| compound | space group | functional | result |
|---|---|---|---|
| Sc$_{3}$Cu$_{4}$Si$_{4}$ | Immm | r²SCAN | average volume of scandium atoms by Bader partitioning 10.9 Å^3; average volume of copper atoms by Bader partitioning 13.9 Å^3; average volume of silicon atoms by Bader partitioning 18.9 Å^3 |
| Rb$_{3}$MnCl$_{6}$ | P2$_{1}$/c | r2SCAN+U+rVV10 | effective mass of electrons 6.50 m_e |
| Ca2PtCuN | P4/mmm | r²SCAN | imaginary part of the dielectric constant due to interband transitions at 3 eV 11; imaginary part of the dielectric constant due to interband transitions at 5 eV 3.1 |
| tetragonal TiMnGeO6 | P4_2nm | r2SCAN+U | enthalpy of formation -2.33 eV atom⁻¹ |
| FePt2 | I4/mmm | r²SCAN | free-carrier plasma frequency 7.11 eV; √⟨v_F²⟩ 7.00 ×10⁵ m/s; ρ·λ 7.69 ×10⁻¹⁶ Ω m²; ω$_{p}$,min 5.55 eV; Drude plasma energy (maximum over directions) 7.77 eV; product of resistivity and electron mean free path along the most favourable axis 6.14 ×10⁻¹⁶ Ω m² |
| CaAgGa$_{2}$Al | I$\bar{4}$m2 | r²SCAN | shear modulus of elasticity 34.2 GPa; E 88.0 GPa; Poisson ratio 0.29; density 5.25 g/cm^3; bulk modulus (K) 67.4 GPa; universal anisotropy factor A$_{U}$ 0.17 |
| strontium yttrium ruthenate | P2$_{1}$/c | r²SCAN | net spin moment 0.00 Bohr magnetons per atom |
| RbK2SbCl6 | R3 | r2SCAN+rVV10 | energy separation between the two highest valence bands 1.19 eV |
| Ba3Cu2Zn2Sb4 | P-3m1 | r2SCAN+rVV10 | solar-weighted absorptance of an optically thick sample 59 %; visible light transmittance of a 10 nm film 29 %; width of the photon-energy range with hyperbolic dispersion 0.00 eV; mean ε2 over 800–2500 nm (interband only, no Drude term) 1.4 |
| La6Pd13Cd4 | Im-3m | r²SCAN | imaginary part of the dielectric constant due to interband transitions at 3 eV 11; imaginary part of the dielectric constant due to interband transitions at 5 eV 6.6 |
| Mg$_{6}$GeO$_{8}$ | Fm$\bar{3}$m | r²SCAN | shear modulus of elasticity 113 GPa; E 272 GPa; Poisson ratio 0.20; density 3.90 g/cm^3; bulk modulus (K) 151 GPa; universal anisotropy factor A$_{U}$ 0.15 |
| RbAgMnTe2 | Cmme | r2SCAN+rVV10 | minimum Ag–Te interatomic distance 2.63 Å; minimum Mn–Te interatomic distance 2.74 Å; minimum Rb–Te interatomic distance 3.76 Å |
| LaRuSn$_{2}$ | Cmcm | r²SCAN | imaginary part of the dielectric constant due to interband transitions at 3 eV 15; imaginary part of the dielectric constant due to interband transitions at 5 eV 11 |
| K$_{3}$CrBrF$_{6}$ | Pbam | r2SCAN+U | F 2p orbital occupancy per atom 5.6; VBM-referenced center of mass of the occupied F 2p partial DOS -2.99 eV |
| HfNb$_{2}$Te$_{2}$ | I4/mmm | r2SCAN+rVV10 | resistivity × MFP, worst axis 67.2 ×10⁻¹⁶ Ω m² |
| BaGeSe2 | C2/c | r2SCAN+rVV10 | Ba 5p orbital occupancy per atom 6.0; VBM-referenced center of mass of the occupied Ba 5p partial DOS -12.71 eV; Ge 4s orbital occupancy per atom 1.8; VBM-referenced center of mass of the occupied Ge 4s partial DOS -6.43 eV; Ge 4p orbital occupancy per atom 2.0; Se 4p orbital occupancy per atom 4.9 |
| Ca5MgTe6 | C2/m | r2SCAN+rVV10 shifted to the HSE06 gap | calculated E$_{onset}$ − E$_{g}$ 0.67 eV; photon energy hν at the 10 per micron onset of direct absorption 3.55 eV; direct-transition absorption coefficient α(589 nm) 0.00 per μm; η$_{max}$ of an ideal 0.5 μm thick solar cell (direct transitions only) 3.0 % |
| LaWB$_{4}$ | Pbam | r²SCAN | conduction-band effective mass along b 0.43 m_e; m$_{e}$*[100] 0.56 m_e; m$_{e}$* along c 0.64 m_e |
| VMnPd$_{4}$ | Pmmm | r²SCAN | partial DOS of V 3d states at E$_{F}$ per eV and V atom 1.46; partial DOS of Mn 3d states at E$_{F}$ per eV and Mn atom 0.26; partial DOS of Pd 4d states at E$_{F}$ per eV and Pd atom 0.29 |
| MgPd$_{5}$Zn$_{6}$ | Immm | r²SCAN | free-carrier plasma frequency 6.12 eV; √⟨v_F²⟩ 7.78 ×10⁵ m/s; ρ·λ 11.0 ×10⁻¹⁶ Ω m²; ω$_{p}$,min 5.25 eV; Drude plasma energy (maximum over directions) 7.13 eV; product of resistivity and electron mean free path along the most favourable axis 9.12 ×10⁻¹⁶ Ω m² |
| Sr$_{2}$Ag$_{3}$Sn$_{5}$ | Ibam | r²SCAN | average QTAIM charge of Sr 1.43 e; average QTAIM charge of Ag -0.52 e; average QTAIM charge of Sn -0.26 e |
| CoFe$_{3}$(PO$_{4}$)$_{4}$ | Pm | r2SCAN+U | stiffness coefficient c$_{11}$ 133 GPa; stiffness coefficient c$_{12}$ 6.6 GPa; stiffness coefficient c$_{13}$ 51.1 GPa; stiffness coefficient c$_{22}$ 137 GPa; stiffness coefficient c$_{23}$ 4.1 GPa; stiffness coefficient c$_{33}$ 164 GPa |
| Ca$_{2}$AgZn$_{2}$ | C2/c | r²SCAN | stiffness coefficient c$_{46}$ 0.2 GPa |
| Ra$_{2}$ZrTiO$_{6}$ | Fm$\bar{3}$m | r²SCAN | enthalpy of formation -3.40 eV atom⁻¹ |
| Zr$_{3}$RhPt$_{2}$ZnAl$_{2}$ | Amm2 | r²SCAN | mean ε2 over 800–2500 nm (interband only, no Drude term) 28 |
| Zr$_{2}$Ta$_{2}$Ru | I4/mmm | r²SCAN | electronic density of states at the Fermi level N(E$_{F}$) 0.97 per eV per atom |
| Sc$_{4}$MgAg | P4/mmm | r²SCAN | log-log slope of magnetic moment versus volume -0.29; bulk modulus (K) 59.0 GPa |
| Rb$_{2}$Pd$_{3}$S$_{4}$ | Fmmm | r2SCAN shifted to the HSE06 gap | real part of the refractive index for E ∥ a at 589 nm 2.76; index of refraction for b-polarized light (589 nm) 2.77; n$_{c}$(589 nm) 2.94 |
| Pt$_{2}$TiSi | Cmcm | r²SCAN | cell volume per atom 15.0 A^3/atom |
| V4O3F9 | P1 | r2SCAN+U | average volume of vanadium atoms by Bader partitioning 7.1 Å^3; average volume of oxygen atoms by Bader partitioning 14.8 Å^3; average volume of fluorine atoms by Bader partitioning 13.9 Å^3 |
| Er$_{2}$Ni$_{21}$B$_{6}$ | Fm$\bar{3}$m | r²SCAN | bulk modulus (K) 221 GPa |
| Y2Ag2Ge3 | Cmcm | r²SCAN | imaginary part of the dielectric constant due to interband transitions at 3 eV 17; imaginary part of the dielectric constant due to interband transitions at 5 eV 8.0 |